First-principles data

ordered CdTe<sub>0.25</sub>Se<sub>0.75</sub> (P-43m, #215) | r2SCAN+rVV10 | D<sub>calc</sub> 5.66 g cm⁻³ | decomposition energy ΔE<sub>d</sub> (compound minus competing phases) 11 meV/atom | atomization energy per atom 2.65 eV per atom
Ca<sub>3</sub>Zn<sub>2</sub>Ta<sub>2</sub>SiO<sub>12</sub> (I4<sub>1</sub>/acd, #142) | DFT (r2SCAN) | D<sub>calc</sub> 5.68 g cm⁻³ | decomposition energy ΔE<sub>d</sub> (compound minus competing phases) -4 meV/atom | atomization energy per atom 6.17 eV per atom